Calculated properties

SnSi2S2O4 (P1) was studied in PBEsol (remark: doubtful: the cell and its end members may not have kept one structure), where its energy of mixing from SnSi2O6 and SnSi2S6 in the C2 structure equals -43.01 meV/atom.
AuAlTe2 (#8) was studied in PBEsol, where its lattice constant a equals 7.726 Å, its lattice constant b equals 4.462 Å, its lattice constant c equals 7.457 Å, its density equals 6.596 g/cm³, its mean distance to the nearest neighbour equals 2.636 Å and its mean distance from Al to its 4 nearest neighbours equals 2.721 Å.
InAl3O6 (Cm) was studied in PBEsol, where its lattice constant a equals 12.24 Å, its lattice constant b equals 3.047 Å, its lattice constant c equals 5.826 Å and its β of the conventional cell equals 103.0 °.
Within PBEsol, the (100) surface of W3GeSi5 (Fmm2) (9.1 Å film) is found to have a surface energy of 2.4 J/m2.
The (11-20) face of SrSi2 (#164) (5.9 Å thin film) was studied in PBE (remark: doubtful: it includes the strain energy of another functional's geometry), where its surface energy equals 0.6 J/m2.
SnSi2Ge3 (I-4m2) was studied in PBE, where its lowest optical phonon at the zone centre (negative if imaginary) equals 60.18 cm⁻¹.
PtCoNi2Si4 (#6) was studied in GFN1-xTB (tight binding) (remark: doubtful: it relaxed to a cell whose proportions differ from the given one's by over 8%), where its volume equals 14 Å³/atom.
Within HSE06, MgZnSiGeO6 (R3) (remark: doubtful: it includes the strain energy of another functional's geometry) is found to have an energy of mixing from MgZnGe2O6 and MgZnSi2O6 in the R3 structure of 7.127 meV/atom.
The (010) surface of HfSiO4 (Cmmm) (13.1 Å film) was studied in PBEsol (remark: doubtful: it includes the strain energy of another functional's geometry), where its surface energy equals 1.3 J/m2.
The (010) surface of TiSi (Cmmm) (18.8 Å film) was studied in PBE, where its surface energy equals 1.2 J/m2.
2H-MoS2 (#194) was studied in LDA, where its calculated widest gap near the Fermi level equals 0.690 eV and its calculated gap between filled and empty levels equals 0.690 eV.
Na2PNbS6 (#146) was studied in PBEsol, where its mean electron mass equals 0.81 m_e.